First-principles data

compound	case	functional	remark	bond length C-H [Å]	height above the adsorbate-free surface's top heavy atom [Å]
amorphous SiO2 with 4.1 OH per nm²	C atom (in a molecule with no bond to the surface; bonded to 3 H and C; C-C 1.52 Å; one of 2 alike) of intact adsorbed Zr(NEtMe)4, coverage 0.69 per nm²	r2SCAN+rVV10	one small patch, and a learned potential made the glass; the surface is metastable, as it has a lower form; at best metastable, as a reacted form is lower	1.09	1.9